Computed values

| compound | case | method | remark | result |
|---|---|---|---|---|
| H interstitial near the interface of SiO₂ and Si₀.₇₅Ge₀.₂₅(110) strained to Si | Si₀.₇₅Ge₀.₂₅ side of interface 2, 9.5 Å in, coordinated by 2 Si when charged +1 and by 1 Si when charged -1 | TASK | one site in one model; a metastable level in HSE06; the same calculation in HSE06 missed its lab check | transition level above valence band of Si0.75Ge0.25 (+1/0) 0.54 eV; transition level above valence band of Si0.75Ge0.25 (0/-1) 0.14 eV |
| a Si vacancy near the interface of pseudomorphic Si on Si0.75Ge0.25(001) | 7.6 Å into the Si0.75Ge0.25 from interface 1, at a site bonded to 1 Ge + 3 Si | TASK | one site in one model; one charge is only metastable; the same calculation in HSE06 missed its lab check | transition level above valence band of Si0.75Ge0.25 (+2/+1) -0.24 eV |